First-principles data

At the DD-RSH-CAM level, an Er atom occupying a Ge lattice site in argutite (GeO₂) (remark: a further charge may be stable; this method missed its lab check) shows a highest stable charge of 1 e and a lowest stable charge of -1 e.
At the DD-RSH-CAM level, a Cr_Zn center in sphalerite (zinc(II) sulfide) (remark: this method missed its lab check) shows a highest stable charge of 1 e and a lowest stable charge of -1 e.
According to DD-RSH-CAM, a Hf_Mg center in ordered Mg₀.₁₂₅Zn₀.₈₇₅Se in F-43m, No. 216 (alloy with ordered site occupancies) has a highest stable charge of 2 e and a lowest stable charge of 0.00 e.
According to r²SCAN with HSE06 band edges, Cu on Ti's site in tetragonal BaTiO3 in P4mm (remark: the perfect host is probably unstable at 0 K; this method missed its lab check) has a highest stable charge of 1 e.
According to r²SCAN+rVV10 with HSE06 band edges, an Oᵢ center in BiSbTe₃ in P2/m, No. 10 (alloy with ordered site occupancies) (remark: a lower state may be missing; a further charge may be stable; this method missed its lab check) has a highest stable charge of 0.00 e and a lowest stable charge of -2 e.
At the HSE06 level, a Pd_In center in ordered In₀.₂₅Al₀.₇₅As in P-43m, No. 215 (alloy with ordered site occupancies) shows a highest stable charge of 1 e.
At the DD-RSH-CAM level, a Zn_Bi center in rhombohedral bismuth(III) telluride in R-3m, No. 166 (remark: this method missed its lab check) shows a highest stable charge of 0.00 e and a lowest stable charge of -1 e.
According to HSE06, a Ruᵢ center in ordered GeSe₀.₂₅S₀.₇₅ in P-1, No. 2 (alloy with ordered site occupancies) (remark: a lower state may be missing; this method missed its lab check) has a highest stable charge of 2 e and a lowest stable charge of -2 e.
According to r²SCAN+rVV10 with HSE06 band edges, a Ce_Mo center in rhombohedral molybdenum(IV) sulfide (remark: a lower state may be missing; not checked against measurements) has a highest stable charge of 0.00 e.
At the HSE06 level, a Te_Sb center in ordered AlSb₀.₇₅As₀.₂₅ in P-43m, No. 215 (alloy with ordered site occupancies) (remark: this method missed its lab check) shows a highest stable charge of 1 e and a lowest stable charge of 0.00 e.
According to HSE06, a Sr_Ga center in luzonite Ga₀.₇₅Al₀.₂₅As (alloy with ordered site occupancies) (remark: a lower state may be missing; a further charge may be stable; not checked against measurements) has a highest stable charge of 0.00 e and a lowest stable charge of -1 e.
According to HSE06, a Ge_Ga center in ordered Ga₀.₈₇₅Al₀.₁₂₅As in F-43m, No. 216 (ordered compound, not a random alloy, Wyckoff site 4a, 4 × As at d_avg = 2.46 Å) (remark: this method missed its lab check) has a highest stable charge of 1 e and a lowest stable charge of 0.00 e.